Simulation summary

DFT-r2SCAN run on rhombohedral ZrHf2KC2O2 in R-3m finished: enthalpy of formation = -1.9 eV/atom
DD-r2SCANH with spin-orbit coupling run on monoclinic Al2SrO4 finished: Eg^dir − Eg (DD-r2SCANH) = 0.09 eV
DFT-r2SCAN run on trigonal ZnRh3Fe2 in P-3m1, (10-13) surface plane finished: E_surf = 2.4 J/m^2
DFT-r2SCAN run on orthorhombic Hf2CN4 in Immm, (103) surface plane finished: E_surf = 1.1 J/m^2
DFT-r2SCAN run on monoclinic AlTa3Si5 in C2 finished: volume per atom = 15 Å³/atom
r2SCAN+rVV10 run on orthorhombic NaGeB3 in Amm2 finished: enthalpy of formation = -0.1 eV/atom
DFT-r2SCAN run on tetragonal Ti2Sr2As2OF2 in I4/mmm finished: G = 49 GPa, modulus of elasticity in tension = 122 GPa
DFT-r2SCAN run on monoclinic Al2OsFeTa2 in C2/m finished: volume per atom = 15 Å³/atom
DFT-r2SCAN run on monoclinic GaNi2Si in P2_1 finished: net magnetic moment μ = 0.0 μB/atom
DFT-r2SCAN run on orthorhombic NiP in Cmc2_1 finished: enthalpy of formation = -0.5 eV/atom
DFT-r2SCAN run on orthorhombic AlCo2B2 in Cmmm finished: maximum magnetic moment on an individual atom = 0.55 μB, saturation magnetization = 0.00 T, absolute value of the spin polarization at EF = 0.00 %, E(lowest non-FM order) − E(FM) = -7 meV per magnetic atom
r2SCAN+rVV10 run on cubic Ru2Ca2O7 in Fd-3m finished: G = 96 GPa, modulus of elasticity in tension = 243 GPa
r2SCAN+rVV10 run on monoclinic RbSeS in C2/c finished: volume per atom = 31 Å³/atom
r2SCAN+rVV10 run on rhombohedral Cu6La2Ca3 in R-3m finished: ρ = 4.72 g/cm³, ΔE vs. competing phases = 24 meV atom⁻¹, cohesion energy = 3.73 eV/atom, electronic DOS g(EF) = 0.65 per eV per atom
DFT-r2SCAN run on SmMnSi2 in Cmcm, (170) surface finished: E_surf = 1.4 J/m^2
DFT-r2SCAN run on tetragonal Ni4Fe5 in I4/mmm finished: enthalpy of formation = -0.1 eV/atom
DFT-r2SCAN run on triclinic Sn7PbSr8K8HCl38F in P1 finished: net magnetic moment μ = 0.0 μB/atom
r2SCAN+rVV10 run on Cs2AgBr3 in Pnma finished: enthalpy of formation = -1.5 eV/atom
DFT-r2SCAN run on B1 LuN finished: net magnetic moment μ = 0.0 μB/atom
DFT-r2SCAN run on rhombohedral AlBe2NaO4 in R-3m finished: calculated energy band gap = 6.5 eV
r2SCAN+rVV10 run on monoclinic Y3DyS6 in P2_1/m finished: G = 43 GPa, modulus of elasticity in tension = 111 GPa
DFT-r2SCAN run on cubic Zn3CuMg2 in P4_332 finished: enthalpy of formation = -0.2 eV/atom
an optimally tuned hybrid (PBE-based, with a spin-orbit correction) run on CdSiN2 in Pna21 finished: calculated difference between the minimum direct gap and the fundamental gap with the optimally tuned hybrid functional = 0.53 eV
DFT-r2SCAN run on trigonal Ir2BaO6 in P-31m finished: bulk elastic modulus = 96 GPa